Simulation summary

WSSe, ultrathin sheet | r2SCAN | CBM depth below vacuum 3.68 eV
GeSb2SeTe3, ultrathin sheet, +1.2% equibiaxial in-plane strain | HSE06 (remark: doubtful) | CBM depth below vacuum 4.93 eV
PbSe, sheet, +1.2% biaxial strain in its plane | PBEsol | CBM depth below vacuum 3.36 eV
HfSTe, sheet, +2.25% biaxial strain in its plane | PBE (remark: doubtful) | CBM depth below vacuum 5.22 eV
ordered W0.5Mo0.5Se2, ultrathin sheet, +1% equibiaxial in-plane strain | HSE03 | CBM depth below vacuum 3.88 eV
Bi4Sb2Te9, ultrathin sheet | PBEsol | CBM depth below vacuum 4.39 eV
SnSSe, ultrathin sheet | PBE (remark: doubtful) | CBM depth below vacuum 5.80 eV
WSeTe, ultrathin sheet | r2SCAN+rVV10 | CBM depth below vacuum 3.66 eV